Simulation summary

Crystal; System; Functional; Remark; Core-level F 1s binding energy (from the vacuum level of the adsorbate-free surface, calibrated to one measured line) [eV]
fluorinated monoclinic HfO2(-111), with 18.3 F per nm²; "surface F atom (bonded to Hf; 0.4 Å below the adsorbate-free surface's top heavy atom; one of 2 alike) beside intact adsorbed acetone, coverage 0.76 per nm²"; PBEsol ΔSCF on r2SCAN+rVV10 geometries; "its lab check passed, but had no case like this; the surface is metastable, as it has a lower form; a bond of the surface opens"; 691.09
AlN(0001), with three F for every four top Al atoms; "surface F atom (bonded to H and Al; level with the adsorbate-free surface's top heavy atom) beside intact adsorbed HF, coverage 1.00 per nm²"; HSE06 ΔSCF on r2SCAN+rVV10 geometries; "its lab check passed, but had no case like this; the slab has an unscreened polarization field; partly dissociated, with a bond stretched by over 18%; the slab's own field lowers the top's lines by roughly 0.55 eV against the substrate's; a bond of the surface opens"; 693.07